Calculated properties

compound; space group; system; theory; remark; result
dugganite-type Mn3Pb3P2TeO14; -; neutral vacancy on the oxygen sublattice (VO) (site 1 of 3), 46-atom cell, from the pure elements; HSE06; not the ground state; E_f 4.38 eV
ZnIr2Y3Mg3; P31m; -; r2SCAN; -; "cell length a 7.338 Å; cell parameter along the c axis 4.045 Å"
Mg2BaP2O8; P-3; (10-11) surface plane, 8.0 Å film; HISS; -; ionization energy 8.05 eV
paratellurite (tellurium dioxide); -; silver incorporated on the tellurium sublattice (AgTe), 1 in 16; r2SCAN; -; substitution energy E_sub 4.45 eV
AlCoIrTa; R3m; neutral interstitial hydrogen (H_i), 32-atom cell; PBEsol+SOC; doubtful: the moment doesn't fit the electron count, so bands are partly filled on this k-mesh; "net magnetic moment of the simulation cell (spin only) 0.771 μB; maximum local spin moment 1.260 μB; magnitude of the largest atomic orbital magnetic moment 0.063 μB"
molybdenum phosphide; P3m1; antimony incorporated on the molybdenum sublattice (SbMo), 1 in 18; PBEsol; -; substitution energy E_sub 5.25 eV
Hg6CdTe7; Cm; neutral vacancy on the tellurium sublattice (VTe) (site 7 of 7), 42-atom cell, from the pure elements; LDA; doubtful: it includes the strain energy of another functional's geometry; E_f 2.12 eV
ZrHf2CN2; C2/m; -; HSE06; -; N(E) within ~0.4 eV of EF 0.213 states/eV per atom
Al2AuPtCa; P4/nmm; neutral gold-on-calcium antisite (AuCa), 30-atom cell, from the pure elements; HSE06; doubtful: it includes the strain energy of another functional's geometry; E_f 2.42 eV
Al3Ga7; P-1; -; HSE06; -; N(E) within ~0.4 eV of EF 0.343 states/eV per atom
GaBa3O5; I4/mcm; neutral vacancy on the oxygen sublattice (VO) (6-fold site), 36-atom cell, from the pure elements; HSE06; doubtful: it includes the strain energy of another functional's geometry; E_f -1.40 eV
ferrous pyrophosphate; C2/m; neutral vacancy on the oxygen sublattice (VO) (site 1 of 3), 33-atom cell; r2SCAN; -; "net magnetic moment of the simulation cell (spin only) 24 μB; maximum local spin moment 3.640 μB"
Pt5Ag; P4/mmm; neutral Ag vacancy, 24-atom cell; r2SCAN; -; "average outward breathing displacement of the defect's nearest neighbours -0.022 Å; largest displacement of a host atom 0.034 Å"
Sn3S2Se4; -; neutral tin-on-selenium antisite (SnSe) (site 2 of 2) in a sheet, 27-atom cell; LAK; doubtful; ionization energy 5.35 eV
In2Ga2Se5Te; Cm; sheet, 1 layer; rVV10; doubtful; CBM depth below vacuum 5.38 eV
NbLaCa2O6; R3; phosphorus incorporated on the oxygen sublattice (PO) (next to 2 Ca, 1 La and 1 Nb), 1 in 18; PBEsol+SOC; -; "net magnetic moment of the simulation cell (spin only) 1 μB; maximum local spin moment 0.302 μB; magnitude of the largest atomic orbital magnetic moment 0.003 μB"
Bi2La3Te; Immm; neutral bismuth-on-tellurium antisite (BiTe), 30-atom cell; r2SCAN; -; "average outward breathing displacement of the defect's nearest neighbours -0.019 Å; largest displacement of a host atom 0.020 Å"
CuTiHf; P4/nmm; (001) surface plane, 10.6 Å film; HSEsol; -; N(E) within ~0.2 eV of EF 0.924 states/eV per atom
PdNiBaP4; I-4m2; -; PBEsol+DMFT; -; calculated band gap 0.00 eV
PtTaTe5; Cmcm; neutral tellurium-on-platinum antisite (TePt), 42-atom cell, from the pure elements; rVV10; doubtful; E_f 2.16 eV
MnLiF4; P21/c; (010) surface plane, 11.6 Å film; HISS; -; net spin moment 0.67 μB/atom
ZrTiSe2Te2; P3m1; S substituting for Te (next to 3 Ti), 1 in 8; rev-vdW-DF2; -; N(E) within ~0.4 eV of EF 0.424 states/eV per atom
ZnZr2C; Cmcm; (001) surface plane, 9.1 Å film; r2SCAN; -; work function φ 3.84 eV
Cs2Li3At5; C2/m; Pb substituting for Li (6-fold site), 1 in 9; PBEsol; -; "net magnetic moment of the simulation cell (spin only) 1 μB; maximum local spin moment 0.408 μB"
HfTi3C2N2; P4mm; -; r2SCAN; -; "cell length a 3.102 Å; cell parameter along the c axis 8.695 Å"
PtHf4S10; C2/m; freestanding sheet, 1 layer; SCAN+rVV10; -; CBM depth below vacuum 4.99 eV
MnCu2AgSe4; I-42m; -; OFR2; -; "N(E) within ~0.4 eV of EF 0.551 states/eV per atom; spin polarization near EF 42.52 %; maximum local spin moment 2.916 μB"
W4SnS10; Cm; sheet, 2 layers; r2SCAN+rVV10; doubtful; CBM depth below vacuum 5.58 eV
SnPb3MgS5; R3m; -; BLYP; doubtful: it includes the strain energy of another functional's geometry; E_form -0.71 eV atom⁻¹
B2 AuTm; -; (110) surface plane, 7.5 Å film; PBEsol; -; "⟨dNN⟩ 2.994 Å; slab thickness between the outermost nuclei 4.990 Å; minimum distance between any two atoms 2.930 Å"
Fe4Mo; P-1; -; PBEsol+DMFT; -; calculated band gap 0.00 eV
CuLaCaTe3; Cmcm; lithium incorporated on the copper sublattice (LiCu), 1 in 6; TM; doubtful: it includes the strain energy of another functional's geometry; substitution energy E_sub -1.43 eV